Calculated properties

F-terminated amorphous HfO2 (6.7 F nm⁻²), reaction [C4H9S]* + MoO2Cl2 → Cl* + [C4H9S]MoO2Cl at a full inhibitor layer of butanethiol (bound by BuSH + F* → C4H9S* + HF; 4.2 per nm²), less one molecule per cell,, surface cell area 1.19 nm², p = 10 Pa; transition-state theory on ωB97M-V//r²SCAN+rVV10 (remark: not checked against measurements; from a constrained structure, not a true saddle; one patch of a glass that a learned potential made; the slab has a lower form; the true top may be higher; with estimated vibrations); kB T² d ln k/dT for the reaction from the adsorbed state at 400 °C 0.81 eV; log10 of the rate constant from the adsorbed state in s⁻¹ at 400 °C 7.2; log10 of the reaction probability per impingement at T = 400 °C -3.3
bare W(110), reaction MoO2(acac)2 → C10H13MoO6* + H* (by C-H scission; MoO2(acac)2 = bis(acetylacetonato)dioxomolybdenum) at a full inhibitor layer of (dimethylamino)trimethylsilane (bound by SiMe3(NMe2) → SiC5H14N* + ½ H2; 2.0 per nm²), 1.48 nm² cell; optB88-vdW//r²SCAN+rVV10 (remark: not checked against measurements); transition-state energy relative to the separated reactants 0.15 eV; activation barrier relative to the adsorbed state 2.63 eV; transition-state energy difference between the inhibited and uninhibited surfaces (inhibited − uninhibited, each at its best site) 5.33 eV; reaction energy to the adsorbed products, relative to the separated reactants -0.56 eV
methylated amorphous SiO2 (a model of SiOCH), with 2.8 Si-CH3 and 1.4 OH per nm², reaction O-H* + Ni(dmap)2 → O-Ni(dmap)* + Hdmap (Ni(dmap)2 = bis(1-dimethylamino-2-propoxo)nickel) at a full inhibitor layer of (dimethylamino)trimethylsilane (bound by SiMe3(NMe2) + H* → SiC3H9* + C2H7N; 0.7 per nm²), 1.45 nm² cell, gas at 10 Pa; transition-state theory on rev-vdW-DF2//r²SCAN+rVV10 (remark: not checked against measurements; an unconfirmed saddle; one patch of a glass that a learned potential made; the slab may have a lower form; with estimated vibrations); kB T² d ln k/dT for the reaction from the adsorbed state at 250 °C 1.16 eV; log10 of the rate constant from the adsorbed state in s⁻¹ at 250 °C 3.1; log10 of the reverse rate constant in s⁻¹ at 250 °C 10.3; log10 of the reaction probability per impingement at T = 250 °C -9.9
pristine Cu(111), reaction Ru(PhEt)(Et-chd) → C16H21Ru* + H* (by C-H scission; Ru(PhEt)(Et-chd) = (1-ethyl-1,4-cyclohexadiene)(ethylbenzene)ruthenium), slab cell with a surface area of 1.48 nm²; r²SCAN+rVV10 (remark: not checked against measurements); reaction energy to the adsorbed products, relative to the separated reactants -0.73 eV
Ru(0001) with a (2×2) overlayer of 0.25 ML O in hcp hollow sites, reaction [C6H6N]H* + Ru(EtCp)2 → [C6H6N]Ru(EtCp)* + EtCpH (Ru(EtCp)2 = bis(ethylcyclopentadienyl)ruthenium) at a full inhibitor layer of aniline (bound by aniline → C6H6N* + ½ H2; 4.0 per nm²), surface cell area 1.76 nm², p = 10 Pa; transition-state theory on r²SCAN+rVV10 (remark: not checked against measurements; from a constrained structure, not a true saddle; the final products' energy is unknown; with estimated vibrations); log10 of the net rate per site in s⁻¹ at 150 °C, ignoring competing reactions -55.6; log10 of the net rate per site in s⁻¹ at 250 °C, ignoring competing reactions -45.1; log10 of the net rate per site in s⁻¹ at 350 °C, ignoring competing reactions -37.9
bare TiN(100), reaction [C2H6N]* + Ru(EtCp)(NC4H4) → EtCp* + [C2H6N]Ru(NC4H4) (Ru(EtCp)(NC4H4) = (ethylcyclopentadienyl)(pyrrolyl)ruthenium) at a full inhibitor layer of bis(dimethylamino)dimethylsilane (bound by SiMe2(NMe2)2 → SiC4H12N* + C2H6N*; 1.1 per nm²), 1.78 nm² cell, gas at 10 Pa; transition-state theory on optB88-vdW//r²SCAN+rVV10 (remark: not checked against measurements; from a constrained structure, not a true saddle; its electronic state is in doubt; with estimated vibrations); log10 of the rate constant from the adsorbed state in s⁻¹ at 250 °C -22.9
non-crystalline Si3N4 with 4.3 surface NH2 and 4.3 surface NH per square nanometer, reaction [C8H17O3P]H* + HfCl4 → [C8H17O3P]HfCl3* + HCl at a full inhibitor layer of octylphosphonic acid (bound by OctPO3H2 + NH2* → PC8H18O3* + NH3; 4.3 per nm²), surface cell area 1.16 nm², p = 10 Pa; transition-state theory on ωB97M-V//r²SCAN+rVV10 (remark: not checked against measurements; from a constrained structure, not a true saddle; its edge-sharing tetrahedra may be unusually reactive; one patch of a glass that a learned potential made; the slab has a lower form; the top may be a constrained point on the way into the layer; with estimated vibrations); kB T² d ln k/dT for the reaction from the adsorbed state at 250 °C 1.19 eV; log10 of the rate constant from the adsorbed state in s⁻¹ at 250 °C -0.3; log10 of the reaction probability per impingement at T = 250 °C -12.6